First-principles data

At the PBEsol on HSE06 geometries level, a carbon substitutional on aluminum neighboring an oxygen interstitial in α-Al2O3 (charge +2, spin 1/2, about C1 symmetry, nucleus: Al with 6 O at 1.82 to 2.00 Å, 1.92 Å from the atom with the most spin) (remark: the sign means little, as η is near 1) shows an e²qQ/h of ²⁷Al of -4.03 MHz.